DFT results

When a surface O atom (bonded to Si, and to Mo of the adsorbate; 0.4 Å below the adsorbate-free surface's top heavy atom) beside the adsorbed product of the step O-MoCl4* + N2H4 → O-MoCl3(NHNH2)* + HCl (earlier: MoCl5 binds at O-H and loses Cl as HCl) on α-cristobalite SiO2(101) surface with 4.9 single silanol groups per nm² (coverage 0.61 per nm²) is calculated with r²SCAN ΔSCF on r²SCAN+rVV10 geometries (remark: its lab check passed, but had no case like this; the product may have lower forms), the BE(O 1s) relative to E_vac of the surface prior to adsorption (single-line experimental calibration) is 537.44 eV, the O 1s CLS relative to the substrate component is -0.53 eV, the initial-state contribution to the substrate-referenced oxygen 1s binding-energy shift is 0.58 eV and the core-hole screening contribution to the O 1s BE shift relative to the substrate signal is -1.11 eV.